When the reaction [C6H6N]* + Ru(EtCp)2 → EtCp* + [C6H6N]Ru(EtCp) (Ru(EtCp)2 = bis(ethylcyclopentadienyl)ruthenium) at a full inhibitor layer of aniline (bound by aniline + OH* → C6H6N* + H2O; 4.2 per nm²) on amorphous HfO2 with 6.7 OH per nm² (1.19 nm² cell, gas at 10 Pa) is calculated with transition-state theory on r²SCAN+rVV10 (remark: not checked against measurements; from a constrained structure, not a true saddle; one patch of a glass that a learned potential made; with estimated vibrations), the log10 of the prefactor of the reaction from the adsorbed state in s⁻¹ (250 °C) is 12.5 and the log10 of the rate constant of the reaction from the adsorbed state in s⁻¹ (250 °C) is -42.7.
We ran RPBE on O diffusion along the (11$\bar{2}$2)[1$\bar{1}$00] symmetric tilt grain boundary in hcp Ru (remark: the same calculation in r2SCAN missed its lab check) and found that its segregation energy from its most stable site in bulk Ru (negative if bound) is -0.59 eV.